DFT results

When HfGeO4 in I41/amd is calculated with HSE06 hybrid DFT, the calculated smallest direct gap is 6.30 eV and the calculated band gap with SOC is 6.30 eV.